Simulation summary

According to RPBE + a Boltzmann size-effect model, Lu$_2$Au$_2$In (P4/mbm, no. 127) (grain-boundary-free, perfectly rough surfaces (p = 0), orientationally averaged) (remark: not checked against measurements; its bulk resistivity comes from a calculation that missed its lab check; the phonons aren't converged; the lattice has imaginary phonons at 295 K in one or more functionals) has a 295 K resistivity of a 5 nm-thick film of 65.7 μΩ-cm, a 295 K resistivity of a 10 nm-thick film of 54.8 μΩ-cm, a 295 K resistivity of a 20 nm-thick film of 49.4 μΩ-cm and a 295 K resistivity of a 50 nm-thick film of 46.3 μΩ-cm.